compound; symmetry; case; functional; result
CSi3; R3m, No. 160; (11-20) face, 10.0 Å thick layer; PBEsol; "average distance from each atom to its closest neighbor 2.004 Å; geometric slab thickness excluding atomic radii 9.914 Å; shortest interatomic distance d_min 1.834 Å"
FeB-type TiSi; Pnma; (010) surface, 7.3 Å film; PBEsol; "average distance from each atom to its closest neighbor 2.435 Å; geometric slab thickness excluding atomic radii 5.630 Å; shortest interatomic distance d_min 2.349 Å"
LiGeSi; R3m; (11-20) surface, 5.8 Å film; PBE; "average distance from each atom to its closest neighbor 2.486 Å; geometric slab thickness excluding atomic radii 4.613 Å; shortest interatomic distance d_min 2.373 Å"
tantalum phosphide (TaP4); C2/c, No. 15; (001) face, 5.5 Å thick layer; PBEsol; "average distance from each atom to its closest neighbor 2.258 Å; geometric slab thickness excluding atomic radii 3.999 Å; shortest interatomic distance d_min 2.192 Å"
PbGeO3; C2/m, No. 12; (001) face, 20.1 Å thick layer; PBEsol; "average distance from each atom to its closest neighbor 1.947 Å; geometric slab thickness excluding atomic radii 17.82 Å; shortest interatomic distance d_min 1.827 Å"
GaSb; -; (110) film, about 11 Å thick, with As for the outermost Sb; PBE; "average distance from each atom to its closest neighbor 2.591 Å; thickness between the outermost atoms 8.822 Å; nearest-neighbour separation between a substitutional atom and the host film 2.505 Å"
ordered Cd0.4Zn0.6S; R3m, No. 160; (11-20) face, 7.9 Å thick layer; PBE; "average distance from each atom to its closest neighbor 2.362 Å; geometric slab thickness excluding atomic radii 6.733 Å; shortest interatomic distance d_min 2.268 Å"
Ta-Nb-Ru compound TaNb2Ru9; P-3m1, No. 164; (0001) face, 13.3 Å thick layer; PBEsol; "average distance from each atom to its closest neighbor 2.644 Å; geometric slab thickness excluding atomic radii 11.00 Å; shortest interatomic distance d_min 2.596 Å"
Ru; -; (0001) film, about 11 Å thick, with Ir for the outermost Ru; PBE; "average distance from each atom to its closest neighbor 2.651 Å; thickness between the outermost atoms 8.558 Å; nearest-neighbour separation between a substitutional atom and the host film 2.666 Å"
InSbSeTe2; R3m, No. 160; 2D sheet, 1 layer thick; PBE+D3(BJ); "average distance from each atom to its closest neighbor 2.922 Å; thickness between the outermost atoms 6.812 Å; unit-cell parameter a 4.162 Å"
La2SO6; C2/c, No. 15; (001) face, 15.9 Å thick layer; PBEsol; "average distance from each atom to its closest neighbor 1.855 Å; geometric slab thickness excluding atomic radii 14.44 Å; shortest interatomic distance d_min 1.474 Å"
ordered ZnSe0.5S0.5; Pmn21, No. 31; (100) face, 3.9 Å thick layer; PBEsol; "average distance from each atom to its closest neighbor 2.274 Å; geometric slab thickness excluding atomic radii 2.471 Å; shortest interatomic distance d_min 2.238 Å"
Ni2Si; Pnma; (100) surface, 7.4 Å film; PBEsol; "average distance from each atom to its closest neighbor 2.286 Å; geometric slab thickness excluding atomic radii 6.523 Å; shortest interatomic distance d_min 2.244 Å"
TeCrO6; Pm, No. 6; 2D sheet, 1 layer thick; PBE+D3(BJ); "average distance from each atom to its closest neighbor 1.725 Å; thickness between the outermost atoms 4.210 Å; unit-cell parameter a 3.858 Å; cell length b 6.128 Å"
LiNbO3-type LiTaO3; -; (11-20) face, 5.2 Å thick layer; PBE; "average distance from each atom to its closest neighbor 1.874 Å; geometric slab thickness excluding atomic radii 4.895 Å; shortest interatomic distance d_min 1.818 Å"
B20 CoSi; P213, No. 198; (001) face, 11.0 Å thick layer; PBEsol; "average distance from each atom to its closest neighbor 2.291 Å; geometric slab thickness excluding atomic radii 9.476 Å; shortest interatomic distance d_min 2.266 Å"